When a magnesium atom occupying a silver lattice site (Mg(Ag)) (next to 12 Ag) in AuAg7 (Fm-3m, No. 225) (site fraction 1/28) is calculated with DFT (r2SCAN), the lattice parameter along the a axis is 8.215 angstrom, the average bond length at the dopant site (12 nearest neighbors) is 2.904 angstrom and the relative change in volume per atom is 0.141 %.
When the (110) surface of Fe5PtPdNi3 (P4mm) (7.3 Å film) is calculated with DFT (PBEsol), the electron work function is 4.81 eV.
When a neutral interstitial boron atom (B(i)) in Ca2Au3Zn4Sn (P-4m2, No. 115) (30-atom supercell, referenced to the pure elements) is calculated with DFT (PBEsol), the formation energy is 2.02 eV.
We ran PET-OMat-S (machine-learned potential) on Fe4Pt4Pd2MnNi5 (P2/m, No. 10) and found that its vt (polycrystal) is 2.634 km/s and its Debye temperature from elastic constants is 369.7 K.
We ran r2SCAN+rVV10 on a neutral phosphorus-on-cobalt antisite (P(Co)) in BaCo2P2O8 (R-3, No. 148) (52-atom supercell, referenced to the pure elements) (remark: doubtful: it includes the strain energy of another functional's geometry) and found that its formation energy is 1.54 eV.
When a bismuth atom occupying a polonium lattice site (Bi(Po)) in La2PoH4 (R-3m, No. 166) (site fraction 1/4) is calculated with DFT (PBEsol), the energy of substitution is 1.55 eV.
We ran BEEF-vdW on the (10-10) surface of NiAuIn2 (P-3m1, No. 164) (10.8 Å thick film) (remark: doubtful: it includes the strain energy of another functional's geometry) and found that its surface energy is 0.74 J m-2.
When the (110) surface of Ca2MgAu (P4/mmm) (7.6 Å film) is calculated with DFT (r2SCAN), the surface energy is 0.65 J m-2.
We ran hybrid DFT (HSE06) on the (010) surface of Hf3Ti2TaN6 (C2/m, No. 12) (9.3 Å thick film) and found that its calculated band gap Eg is 0.00 eV.
When an iridium atom occupying a cobalt lattice site (Ir(Co)) in Sc4CoAl3 (P4/mmm, No. 123) (site fraction 1/4) is calculated with optPBE-vdW, the energy of substitution is -1.47 eV.
When a neutral V-on-Pd antisite (site 1 of 2) in VPd4Cu3 (Pmma) (32-atom cell, from the pure elements) is calculated with DFT (r2SCAN) (remark: doubtful: the cells may be in different spin or electronic states, so their differences needn't come from the stated change), the formation energy is 0.20 eV.
When BaZnBiSb (I4/mmm) is calculated with hybrid DFT (HSE06) (remark: doubtful: it includes the strain energy of another functional's geometry), the E_form is -0.69 eV atom⁻¹.
We ran MGGAC on the (110) surface of In2PAs (Pmn21) (8.2 Å film) and found that its E_vac − E_CBM is 3.96 eV.
We ran LDA+U on the (010) surface of CsZnAs (C2/m, No. 12) (8.3 Å thick film) and found that its calculated band gap Eg is 0.92 eV.
We ran DFT (PBEsol) on ordered Zr0.75Ti0.25As (P3m1, No. 156) and found that its electronic DOS in a window of about ±0.2 eV centered on the Fermi energy is 0.335 states/eV per atom, its polycrystalline shear modulus in the Voigt-Reuss-Hill approximation is 72.05 GPa, its modulus of elasticity (Hill average) is 182.3 GPa, its c11 is 188.1 GPa, its c12 is 89.26 GPa and its c13 is 99.85 GPa.
We ran DFT (PBEsol) on Hf2Zn2Ga (P4/mbm, No. 127) and found that its lowest optical phonon frequency at Γ (imaginary shown as negative) is 56.92 cm⁻¹.
When VRu3Si2 (P4/mmm, No. 123) is calculated with hybrid DFT (HSE06) (remark: doubtful), the magnetic moment is 0.20 μB/atom.
We ran PET-OMat-S (machine-learned potential) on Ni3Cu2Ga (P-3m1) and found that its lowest optical phonon frequency at Γ (imaginary shown as negative) is 110.3 cm⁻¹.
We ran DFT (PBEsol) on ScZrCoSi2 (C2/m, No. 12) and found that its bulk modulus B is 151 GPa.
When the (100) surface of La2Rh2In3 (C2/m, No. 12) (14.1 Å thick film) is calculated with N12 (remark: doubtful: it includes the strain energy of another functional's geometry), the surface energy is 1.07 J m-2.
When the (001) surface of HfMoGe (Pnma, No. 62) (12.4 Å thick film) is calculated with BEEF-vdW, the electronic DOS in a window of about ±0.2 eV centered on the Fermi energy is 0.540 states/eV per atom.
We ran HSE06+D3 on an isolated sheet of MoSeTe (Pnnm, No. 58) (thickness of 2 layers) and found that its energy of cleavage is 0.36 J m-2.
When the (100) surface of CaMnIrGe2 (I-4m2, No. 119) (6.0 Å thick film) is calculated with v2-sregTM, the magnetic moment is 0.68 μB/atom.
When a molybdenum atom occupying a hafnium lattice site (Mo(Hf)) (site 2 of 2) in Hf2Zr2WC5 (R3m, No. 160) (site fraction 1/6) is calculated with DFT (PBEsol) (remark: doubtful: the cells may differ in a second way, such as a distortion that only some of them made, so their differences needn't come from the stated change), the electronic DOS in a window of about ±0.4 eV centered on the Fermi energy is 0.274 states/eV per atom.
When a chlorine atom occupying a sulfur lattice site (Cl(S)) in MgAg2SnS4 (P-42m, No. 111) (site fraction 1/16) is calculated with r2SCAN+D3(BJ)-ATM (remark: doubtful), the calculated widest DOS gap near the Fermi level EF is 0.464 eV.
We ran DFT (r2SCAN) on LaPtSn2 (P2_1/m, No. 11) and found that its lattice parameter along the a axis is 4.695 angstrom, its b-axis lattice constant is 9.526 angstrom and its lattice parameter c is 9.193 angstrom.
When the (100) surface of Mg3Ag2Ga9 (C2/m, No. 12) (12.0 Å thick film) is calculated with WC, the calculated band gap Eg is 0.00 eV.
We ran DFT-LDA on a neutral vacant carbon site (Va(C)) (site 3 of 3) in Zr8C3N5 (Cm, No. 8) (48-atom simulation cell) and found that its electronic DOS in a window of about ±0.4 eV centered on the Fermi energy is 0.274 states/eV per atom.
When the (10-10) surface of CsKNaP (P-3m1) (13.5 Å film) is calculated with DFT (PBEsol), the surface energy is 0.41 J m-2.
We ran optB88-vdW on ordered Hf0.5Ti0.5Te2 (P2/m, No. 10) and found that its lowest optical phonon frequency at Γ (imaginary shown as negative) is 63.70 cm⁻¹.
When a barium atom occupying a lanthanum lattice site (Ba(La)) (site 2 of 2) in La3Co2Ni4 (C2/m, No. 12) (site fraction 1/9) is calculated with DFT (r2SCAN), the energy of substitution is 1.43 eV.
When FeBi2O6 (P4_2/mnm, No. 136) is calculated with DFT (PBEsol), the lattice parameter along the a axis is 4.873 angstrom and the lattice parameter c is 9.733 angstrom.